When the (010) surface of Ge3O4 (Pbam) (20.9 Å film) is calculated with LDA, the ionization energy is 5.92 eV.